First-principles data

LaPdZn2Al (#44) was studied in DFT (r2SCAN), where its optical absorption per unit volume of a small spherical particle in water between 400 and 700 nm equals 25 μm²/μm³ and its optical absorption per unit volume of a small spherical particle in water between 700 and 1350 nm equals 4.4 μm²/μm³.
Sc2Hf2BiSb (#107) was studied in DFT (r2SCAN), where its optical absorption per unit volume of a small spherical particle in water between 400 and 700 nm equals 15 μm²/μm³ and its optical absorption per unit volume of a small spherical particle in water between 700 and 1350 nm equals 7.4 μm²/μm³.
Within DFT (r2SCAN), BaAu2AlGe (#129) is found to have an optical absorption per unit volume of a small spherical particle in water between 400 and 700 nm of 20 μm²/μm³ and an optical absorption per unit volume of a small spherical particle in water between 700 and 1350 nm of 7.0 μm²/μm³.
Nb2PtS6 (#12) was studied in r²SCAN+rVV10, where its optical absorption per unit volume of a small spherical particle in water between 400 and 700 nm equals 6.9 μm²/μm³ and its optical absorption per unit volume of a small spherical particle in water between 700 and 1350 nm equals 4.6 μm²/μm³.
Ca2Pd5Ga5 (#47) was studied in DFT (r2SCAN), where its optical absorption per unit volume of a small spherical particle in water between 400 and 700 nm equals 28 μm²/μm³ and its optical absorption per unit volume of a small spherical particle in water between 700 and 1350 nm equals 4.5 μm²/μm³.
La2Zn4GaAl3 (#115) was studied in DFT (r2SCAN), where its optical absorption per unit volume of a small spherical particle in water between 400 and 700 nm equals 12 μm²/μm³ and its optical absorption per unit volume of a small spherical particle in water between 700 and 1350 nm equals 5.1 μm²/μm³.
Pd12InSn3 (P4/mmm) was studied in DFT (r2SCAN), where its optical absorption per unit volume of a small spherical particle in water between 400 and 700 nm equals 14 μm²/μm³ and its optical absorption per unit volume of a small spherical particle in water between 700 and 1350 nm equals 2.7 μm²/μm³.
Ca2Pd3GaSi4 (#115) was studied in DFT (r2SCAN), where its optical absorption per unit volume of a small spherical particle in water between 400 and 700 nm equals 24 μm²/μm³ and its optical absorption per unit volume of a small spherical particle in water between 700 and 1350 nm equals 5.9 μm²/μm³.
Within r²SCAN+U, MnRhO4 (I41md) is found to have an optical absorption per unit volume of a small spherical particle in water between 400 and 700 nm of 11 μm²/μm³ and an optical absorption per unit volume of a small spherical particle in water between 700 and 1350 nm of 6.0 μm²/μm³.
Within DFT (r2SCAN), Ni4ZnN (#15) is found to have an optical absorption per unit volume of a small spherical particle in water between 400 and 700 nm of 17 μm²/μm³ and an optical absorption per unit volume of a small spherical particle in water between 700 and 1350 nm of 5.4 μm²/μm³.
NbMnAl2 (#123) was studied in DFT (r2SCAN), where its optical absorption per unit volume of a small spherical particle in water between 400 and 700 nm equals 13 μm²/μm³ and its optical absorption per unit volume of a small spherical particle in water between 700 and 1350 nm equals 5.1 μm²/μm³.
Hf4ZnSnC2 (#187) was studied in DFT (r2SCAN), where its optical absorption per unit volume of a small spherical particle in water between 400 and 700 nm equals 18 μm²/μm³ and its optical absorption per unit volume of a small spherical particle in water between 700 and 1350 nm equals 5.7 μm²/μm³.
Within DFT (r2SCAN), Hf2TiN2 (#12) is found to have an optical absorption per unit volume of a small spherical particle in water between 400 and 700 nm of 17 μm²/μm³ and an optical absorption per unit volume of a small spherical particle in water between 700 and 1350 nm of 5.5 μm²/μm³.
Sr2Pd2Si (Fdd2) was studied in DFT (r2SCAN), where its optical absorption per unit volume of a small spherical particle in water between 400 and 700 nm equals 25 μm²/μm³ and its optical absorption per unit volume of a small spherical particle in water between 700 and 1350 nm equals 5.0 μm²/μm³.
Within DFT (r2SCAN), Zr2N (#141) is found to have an optical absorption per unit volume of a small spherical particle in water between 400 and 700 nm of 17 μm²/μm³ and an optical absorption per unit volume of a small spherical particle in water between 700 and 1350 nm of 4.9 μm²/μm³.
Mo9NiSi6 (I-42m) was studied in DFT (r2SCAN), where its optical absorption per unit volume of a small spherical particle in water between 400 and 700 nm equals 12 μm²/μm³ and its optical absorption per unit volume of a small spherical particle in water between 700 and 1350 nm equals 3.1 μm²/μm³.
Pr2Pd2Pb (#127) was studied in DFT (r2SCAN), where its optical absorption per unit volume of a small spherical particle in water between 400 and 700 nm equals 14 μm²/μm³ and its optical absorption per unit volume of a small spherical particle in water between 700 and 1350 nm equals 6.6 μm²/μm³.
Within DFT (r2SCAN), TaVCr (Imma) is found to have an optical absorption per unit volume of a small spherical particle in water between 400 and 700 nm of 8.4 μm²/μm³ and an optical absorption per unit volume of a small spherical particle in water between 700 and 1350 nm of 2.5 μm²/μm³.
Ca2CuNiN2 (Pmmm) was studied in DFT (r2SCAN), where its optical absorption per unit volume of a small spherical particle in water between 400 and 700 nm equals 17 μm²/μm³ and its optical absorption per unit volume of a small spherical particle in water between 700 and 1350 nm equals 9.6 μm²/μm³.
Within DFT (r2SCAN), LaAl2 (P6/mmm) is found to have an optical absorption per unit volume of a small spherical particle in water between 400 and 700 nm of 15 μm²/μm³ and an optical absorption per unit volume of a small spherical particle in water between 700 and 1350 nm of 5.7 μm²/μm³.
Ac4NiRhBr2 (#10) was studied in r²SCAN+rVV10, where its optical absorption per unit volume of a small spherical particle in water between 400 and 700 nm equals 20 μm²/μm³ and its optical absorption per unit volume of a small spherical particle in water between 700 and 1350 nm equals 7.7 μm²/μm³.
Within DFT (r2SCAN), NiAuSe2 (P63/mmc) is found to have an optical absorption per unit volume of a small spherical particle in water between 400 and 700 nm of 16 μm²/μm³ and an optical absorption per unit volume of a small spherical particle in water between 700 and 1350 nm of 8.4 μm²/μm³.
Within DFT (r2SCAN), Hf3Zr2Rh2 (#12) is found to have an optical absorption per unit volume of a small spherical particle in water between 400 and 700 nm of 15 μm²/μm³ and an optical absorption per unit volume of a small spherical particle in water between 700 and 1350 nm of 4.9 μm²/μm³.
Within DFT (r2SCAN), HfTiMnRh (F-43m) is found to have an optical absorption per unit volume of a small spherical particle in water between 400 and 700 nm of 9.1 μm²/μm³ and an optical absorption per unit volume of a small spherical particle in water between 700 and 1350 nm of 3.5 μm²/μm³.
Ag5SF2 (#8) was studied in DFT (r2SCAN), where its optical absorption per unit volume of a small spherical particle in water between 400 and 700 nm equals 20 μm²/μm³ and its optical absorption per unit volume of a small spherical particle in water between 700 and 1350 nm equals 8.8 μm²/μm³.
BaCoAl6 (#123) was studied in DFT (r2SCAN), where its optical absorption per unit volume of a small spherical particle in water between 400 and 700 nm equals 13 μm²/μm³ and its optical absorption per unit volume of a small spherical particle in water between 700 and 1350 nm equals 7.6 μm²/μm³.
Within r²SCAN+rVV10, La3SiN (#62) is found to have an optical absorption per unit volume of a small spherical particle in water between 400 and 700 nm of 18 μm²/μm³ and an optical absorption per unit volume of a small spherical particle in water between 700 and 1350 nm of 7.2 μm²/μm³.
Within DFT (r2SCAN), CaPd6Sn (#187) is found to have an optical absorption per unit volume of a small spherical particle in water between 400 and 700 nm of 22 μm²/μm³ and an optical absorption per unit volume of a small spherical particle in water between 700 and 1350 nm of 4.5 μm²/μm³.
Sc3Cu2Cd (#123) was studied in DFT (r2SCAN), where its optical absorption per unit volume of a small spherical particle in water between 400 and 700 nm equals 23 μm²/μm³ and its optical absorption per unit volume of a small spherical particle in water between 700 and 1350 nm equals 10 μm²/μm³.
MgNiBi (#129) was studied in DFT (r2SCAN), where its optical absorption per unit volume of a small spherical particle in water between 400 and 700 nm equals 11 μm²/μm³ and its optical absorption per unit volume of a small spherical particle in water between 700 and 1350 nm equals 11 μm²/μm³.
CaIr2Al9 (#141) was studied in DFT (r2SCAN), where its optical absorption per unit volume of a small spherical particle in water between 400 and 700 nm equals 12 μm²/μm³ and its optical absorption per unit volume of a small spherical particle in water between 700 and 1350 nm equals 4.5 μm²/μm³.
Within DFT (r2SCAN), SrYS2 (R-3m) is found to have an optical absorption per unit volume of a small spherical particle in water between 400 and 700 nm of 18 μm²/μm³ and an optical absorption per unit volume of a small spherical particle in water between 700 and 1350 nm of 35 μm²/μm³.